First-principles data

Q: What does r²SCAN give for the (001) face of Y(SeH)2Br [P2_1/m]?
A: The surface energy is 0.09 J/m2.

Task: estimate the DD-r2SCANH with spin-orbit coupling result for LiInW2O8 [C2/c].
Answer: calculated band gap 5.47 eV

Task: estimate the r2SCAN+rVV10 result for CdAl4As4Se [R3m].
Answer: volume 23.6 Å³/atom

Q: What does HSE give for MgGa2GeN4 [Pmn2_1]?
A: The calculated least direct gap is 3.65 eV and the calculated band gap with spin-orbit coupling is 3.65 eV.

Task: estimate the derived from a search for surface states (r2SCAN) result for cubic BAs [F-43m].
Answer: share of the crystal's semilocal gap that the face keeps 35 %

Task: estimate the r²SCAN result for Sr3Mn2O7 [I4/mmm].
Answer: elongation of the equilibrium shape 1, flatness of the equilibrium shape 1.72, share of the equilibrium shape on its main form of face 47 % and formation energy of a 5 nm particle -2.605 eV per atom

Q: What does r²SCAN give for rubidium uranate (Rb2UO4) [I4/mmm]?
A: The bulk modulus is 59 GPa.

Q: What does r2SCAN+rVV10 give for calcium copper silicide (Ca3CuSi2) [Pnma]?
A: The formation energy is -0.45 eV/atom.